{"formula": "CaxMg1−xO (x = 0.492)", "sg": "Fm-3m, #225", "case": "random alloy", "xc": "HSE06 hybrid DFT", "calculated band gap [eV]": 5.8}
{"formula": "BaAuAs", "sg": "P63/mmc", "xc": "r2SCAN+rVV10", "calculated band gap [eV]": 0.0}
{"formula": "Zn0.25Mg0.75Al2O4", "sg": "Fd-3m", "case": "random alloy", "xc": "HSE06 hybrid DFT", "calculated band gap [eV]": 6.8}
{"formula": "Cu2ZnSn0.125Ge0.875S4", "sg": "Pmn21, #31", "case": "random alloy", "xc": "HSE06 hybrid DFT", "calculated band gap [eV]": 1.7}
{"formula": "IrF5", "sg": "C2/c", "xc": "r2SCAN+rVV10", "calculated band gap [eV]": 0.4}
{"formula": "NixMg1−xTa2O6 (x = 0.5)", "sg": "P42/mnm, #136", "case": "random alloy", "xc": "HSE06 hybrid DFT", "calculated band gap [eV]": 4.4}
{"formula": "(YxLu1−x)2O3 (x = 0.75)", "sg": "Ia-3, #206", "case": "random alloy", "xc": "HSE06 hybrid DFT", "calculated band gap [eV]": 5.5}
{"formula": "cristobalite-type boron orthophosphate", "sg": "I-4, #82", "xc": "r2SCAN meta-GGA", "calculated band gap [eV]": 8.3}
{"formula": "Ge0.889Sn0.111", "sg": "Fd-3m", "case": "random alloy", "xc": "HSE06 hybrid DFT", "calculated band gap [eV]": 0.4}
{"formula": "Si1−xGex (x = 0.109)", "sg": "Fd-3m, #227", "case": "random alloy", "xc": "HSE06 hybrid DFT", "calculated band gap [eV]": 1.1}
{"formula": "Al4CuIr2", "sg": "R-3m, #166", "xc": "r2SCAN meta-GGA", "calculated band gap [eV]": 0.0}
{"formula": "Y2O2.938Se0.062", "sg": "Ia-3, #206", "case": "random alloy", "xc": "HSE06 hybrid DFT", "calculated band gap [eV]": 4.4}